Simulation summary

compound & space group & theory & result \\
\hline
Ti4SnC2S & P-6m2 & r2SCAN & unscreened plasma energy of free electrons 3.18 eV; least unscreened plasma energy over polarisations 2.40 eV; lowest plasmon 20.33 eV; sunlight absorbed by an opaque piece 47 %; daylight through a 10 nm film 28 %; width of hyperbolic range 0.00 eV \\
Y₃Si₂O₈Cl & Pnma, No. 62 & r2SCAN & distance to the next valence band 0.00 eV \\
VP₄O₁₂ & C2/m, No. 12 & HSE06 & calculated least direct gap 3.02 eV \\
HfNF & P2₁/c, No. 14 & r2SCAN & shear modulus 61.3 GPa; Young's modulus 163 GPa; Poisson ratio 0.33; density 9.45 g/cm³; hydrostatic bulk modulus 149 GPa; universal anisotropy index 3.8 \\